Task: estimate the PBEsol result for a neutral Cu interstitial in In2Ga2S3Se3 in R3 (40-atom cell).
Answer: theoretical HOMO-LUMO gap 0.000 eV